Simulation summary

Formula  System  Method  Remark  Total energy relative to the ferroelectric orthorhombic (Pca2_1) film [meV per formula unit]
Ca-doped antipolar orthorhombic Pbca Hf$_{0.5}$Zr$_{0.5}$O$_2$ with 6.25% Ca on the cation sites and 3.12% charge-compensating O vacancies on the O sites  clamped to the polar phase's (001) plane at 0% biaxial strain, in its own lowest orientation, one quasi-random Hf15Zr15Ca2O62 cell  DFT (LDA)  not checked against measurements  -14.8